Simulation summary

Formula, Space group, Case, Method, Result
pyrochlore Lu2Sn2O7, -, "Y on the Lu site, 1 out of 8", r2SCAN meta-GGA, "lattice constant a 10.31 Å; doped-site bond distance d_avg, averaged over the 8 nearest neighbours 2.423 Å; volumetric strain based on volume per atom 0.357 %"
LaRhNiSi2, I-4m2, "Cu on the Ni site, 1 out of 5", r2SCAN meta-GGA, "lattice constant a 4.128 Å; cell parameter along the c axis 10.03 Å; doped-site bond distance d_avg, averaged over the 4 nearest neighbours 2.435 Å; volumetric strain based on volume per atom 0.341 %"
Sc2Se, P-3m1, -, r2SCAN meta-GGA, lattice constant a 3.638 Å; cell parameter along the c axis 5.963 Å
K3TaNb2O9, Pm, "N substituting for O (site 3 of 9), 1 in 18", HSE06 hybrid DFT, "lattice constant a 3.998 Å; length of lattice vector b 3.992 Å; cell parameter along the c axis 12.22 Å; doped-site bond distance d_avg, averaged over the 2 nearest neighbours 2.051 Å; volumetric strain based on volume per atom 1.116 %"
WMo2C3, P-62m, "N on the C site, 1 out of 18", r2SCAN meta-GGA, "lattice constant a 5.038 Å; cell parameter along the c axis 2.823 Å; doped-site bond distance d_avg, averaged over the 6 nearest neighbours 2.196 Å; volumetric strain based on volume per atom -0.222 %"
ZrSn3S8, Cm, -, r2SCAN+D3(BJ), lattice constant a 6.339 Å; length of lattice vector b 3.667 Å; cell parameter along the c axis 23.73 Å; density 4.237 g/cm³; mean distance to the closest neighbouring atom 2.565 Å; mean separation ⟨d⟩ between zirconium and its 6 closest neighbors 2.561 Å
pyrite-type PdN2, Pa-3, "F substituting for N, 1 in 32", r2SCAN meta-GGA, lattice constant a 5.029 Å; average nearest-neighbor distance at the doped site 2.181 Å
Pd4Au3Al, I4/mmm, -, r2SCAN meta-GGA, lattice constant a 4.129 Å; cell parameter along the c axis 14.71 Å; density 13.81 g/cm³; mean distance to the closest neighbouring atom 2.731 Å; minimum interatomic distance 2.700 Å
YAgOSe, R-3m, "P on the Se site, 1 out of 8", r2SCAN meta-GGA, "lattice constant a 3.959 Å; cell parameter along the c axis 32.74 Å; doped-site bond distance d_avg, averaged over the 10 nearest neighbours 2.921 Å; volumetric strain based on volume per atom -0.698 %"
MoN, P3m1, "Ru substituting for Mo, 1 in 18", r2SCAN meta-GGA, "lattice constant a 2.861 Å; cell parameter along the c axis 2.854 Å; doped-site bond distance d_avg, averaged over the 6 nearest neighbours 2.317 Å; volumetric strain based on volume per atom 0.379 %"
Ta4Al2CN, P-3m1, -, r2SCAN meta-GGA, lattice constant a 3.015 Å; cell parameter along the c axis 14.22 Å
Sn5Te7, P-3m1, "P substituting for Te (site 1 of 4), 1 in 21", r2SCAN+rVV10, "lattice constant a 4.251 Å; cell parameter along the c axis 23.96 Å; doped-site bond distance d_avg, averaged over the 6 nearest neighbours 2.888 Å; volumetric strain based on volume per atom -1.510 %"